HSE06-D3(BJ)//r2SCAN+rVV10 gives the reaction [C6H6N]* + Hf(OiPr)4 → OiPr* + [C6H6N]Hf(OiPr)3 (Hf(OiPr)4 = tetraisopropoxohafnium) at a full inhibitor layer of aniline (bound by aniline + OH* → C6H6N* + H2O; 4.2 per nm²) on amorphous HfO2 surface bearing 6.7 OH groups per nm² (1.19 nm² supercell) (remark: not checked against measurements; from a constrained structure, not a true saddle; one patch of a glass that a learned potential made) an ETS relative to the separated reactants of 0.82 eV.